According to SOGGA11, MgSc3Ru6Ni2 in R3m, rhombohedral has a formation energy per atom of -0.35 eV per atom. According to HSE06, Sr2LiAl7 in P-4m2, tetragonal has a formation energy per atom of -0.25 eV per atom. At the HSE06 level, VPb2 in P6222, hexagonal (remark: not the ground state) shows a formation energy per atom of 0.22 eV per atom. At the LDA level, Bi3Te2S2 in C2/m (remark: doubtful: it includes the strain energy of another functional's geometry) shows a formation energy per atom of -0.21 eV per atom. According to PET-MAD-S 1.6+D3(BJ) (machine-learned potential), ScHSSe in Cmc21, orthorhombic has a formation energy per atom of -1.35 eV per atom. At the HSE06 level, Ni2Au2Sn3 in Amm2, orthorhombic shows a formation energy per atom of 0.03 eV per atom. At the PBEsol level, Pt4Au3Sn in I4/mmm, tetragonal shows a formation energy per atom of -0.12 eV per atom. According to OFR2, Na2CdGeSe2Te2 in Fmm2, orthorhombic (remark: doubtful: it includes the strain energy of another functional's geometry) has a formation energy per atom of -0.57 eV per atom. At the PBEsol level, Co2NiIn3 in I4/mmm, tetragonal (ordering with I4/mmm symmetry, 56% of pairs unlike) shows a formation energy per atom of 0.02 eV per atom. According to PBEsol, LiInGeS4 in I-4, tetragonal has a formation energy per atom of -0.69 eV per atom. According to r2SCAN, NaZnP in P-6m2, hexagonal has a formation energy per atom of -0.51 eV per atom. According to r²SCAN+rVV10, Mo3VS8 in Imm2, orthorhombic has a formation energy per atom of -1.06 eV per atom. At the MS-PBEl level, In5NSb4 in Cmmm, orthorhombic (remark: doubtful: it includes the strain energy of another functional's geometry) shows a formation energy per atom of 0.28 eV per atom. At the r2SCAN level, TiCoNiAl in P4222, tetragonal shows a formation energy per atom of -0.47 eV per atom. At the N12 level, Nb2CoAl3 in R-3m, rhombohedral shows a formation energy per atom of -0.49 eV per atom. According to PET-OMat-S (machine-learned potential), ScHfZr6 in P-6m2 has a formation energy per atom of -0.02 eV per atom. At the RPA@PBEsol level, Co4Si in I4/m, tetragonal (ferromagnetic order) (remark: doubtful: it includes the strain energy of another functional's geometry) shows a formation energy per atom of -0.14 eV per atom. According to SevenNet-0 (machine-learned potential), CrRu2Rh6 in C2/m, monoclinic has a formation energy per atom of 0.00 eV per atom. At the PBEsol level, LaYAg3Zn in Cm, monoclinic shows a formation energy per atom of -0.32 eV per atom. At the PET-MAD-S 1.6 (machine-learned potential) level, SrMgPd2Cd in I-4m2 shows a formation energy per atom of -0.58 eV per atom. At the PET-OMat-S (machine-learned potential) level, Os2Rh5Cu in I4/mmm, tetragonal shows a formation energy per atom of 0.18 eV per atom. At the rev-vdW-DF2 level, Pt2Zr2MoWS12 in C2, monoclinic shows a formation energy per atom of -0.83 eV per atom. At the mBEEF level, Cd4HgTe2Se3 in Cm, monoclinic (remark: doubtful: it includes the strain energy of another functional's geometry) shows a formation energy per atom of -0.52 eV per atom. At the PBEsol level, SrNi2Ga2 in Fddd, orthorhombic shows a formation energy per atom of -0.41 eV per atom. According to rVV10, HfWS2Se2 in Cm has a formation energy per atom of -0.88 eV per atom. At the r²SCAN+D3(BJ) level, CCl3F3Ge in C2/m shows a formation energy per atom of -1.40 eV per atom. According to RPA@PBEsol, Cr3Ge in Fm-3m, cubic (remark: doubtful: it includes the strain energy of another functional's geometry) has a formation energy per atom of 0.03 eV per atom. According to HSE06, TlRbSn2O3 in R-3m, rhombohedral has a formation energy per atom of -1.19 eV per atom. At the HSE06 level, Be2Si2P3As in C2, monoclinic shows a formation energy per atom of -0.41 eV per atom. According to PBEsol, CdZr2Mo in P4/mmm, tetragonal has a formation energy per atom of -0.14 eV per atom. At the r²SCAN+rVV10 level, CaNiO3 in Pm-3m, cubic (remark: doubtful: it includes the strain energy of another functional's geometry) shows a formation energy per atom of -1.82 eV per atom. According to PET-OMat-S (machine-learned potential), CaLaMn4Ge4 in P4/mmm, tetragonal has a formation energy per atom of -0.42 eV per atom.